Computed values

At the r2SCAN meta-GGA level, Ag2Zr(SeO3)2F2 in Cmce shows a hole mass (along c) of 1.9 m_e and a hole mass (along a) of 2.0 m_e.
According to r²SCAN+U, TlSr2MnO5 in P4/mmm has a hole mass (in the ab plane) of 1.8 m_e and a hole mass (along c) of 13 m_e.
At the r²SCAN+rVV10 level, CdZrBr₆ in P3̄1c, No. 163 shows a hole mass (in the ab plane) of 3.0 m_e and a hole mass (along c) of 4.9 m_e.
According to r²SCAN+U, RbMnGaF6 in P312 has a hole mass (in the ab plane) of 29 m_e.
At the r2SCAN meta-GGA level, orthorhombic LaGaO3 in Pnma shows a hole mass (along a) of 1.9 m_e, a hole mass (along c) of 2.1 m_e and a hole mass (along b) of 2.4 m_e.
At the r²SCAN+rVV10 level, Rb₄GaBr₅ in I4, No. 79 shows a hole mass (in the ab plane) of 21 m_e and a hole mass (along c) of 0.68 m_e.
At the r2SCAN meta-GGA level, AcGaZrO₅ in C2/c, No. 15 shows a hole mass (at 3° from the normal to the bc plane) of 1.8 m_e, a hole mass (at 3° from c) of 3.2 m_e and a hole mass (along b) of 8.0 m_e.
According to r2SCAN meta-GGA, SrZn₂N₂ in C2/m, No. 12 has a hole mass (along b) of 0.56 m_e, a hole mass (at 20° from [10−1]) of 0.68 m_e and a hole mass (at 20° from [101]) of 1.4 m_e.
According to r2SCAN meta-GGA, RbC₃O₃N₇ in Pca2₁, No. 29 has a hole mass (along c) of 4.1 m_e.
At the r2SCAN meta-GGA level, Ca₂BiTaO₆ in P2₁/m, No. 11 shows a hole mass (along b) of 0.46 m_e, a hole mass (at 18° from the normal to the bc plane) of 0.50 m_e and a hole mass (at 18° from c) of 1.6 m_e.
At the r²SCAN+U level, Cs₂V₄O₉ in I4̄2d, No. 122 shows a hole mass (in the ab plane) of 13 m_e.
At the r²SCAN+rVV10 level, C₁₇H₁₅NO₂S in P1̄, No. 2 shows a hole mass (at 21° from the normal to the ac plane) of 4.5 m_e, a hole mass (at 13° from c) of 8.2 m_e and a hole mass (at 11° from the normal to the bc plane) of 45 m_e.